Compound & Symmetry & Functional & Formation enthalpy [eV per atom] \\
\hline
Y2Pt3Ge5 & Cmc21 & DFT-r2SCAN & -0.81 \\